First-principles data

Within r²SCAN+rVV10, a surface Al atom (bonded to 6 Ni and Al, and to 2 F of the adsorbate; 0.3 Å above the adsorbate-free surface's top heavy atom) beside reacted SF4 (split into S (on Al and Ni), 2 × F (on Al and Ni) and 2 × F (on Al)) on bare NiAl (110) substrate (θ = 1.08 nm⁻²) (remark: other products may be lower) is found to have a minimum Al–Ni bond length of 2.44 angstrom, a maximum bond distance r$_{max}$(Al–Ni) of 2.80 angstrom, a d(Al–Al) of 2.74 angstrom, a distance from Al to the nearest F atom of the adsorbate of 1.73 angstrom and a d$_{max}$(Al–F_ads) of 1.94 angstrom.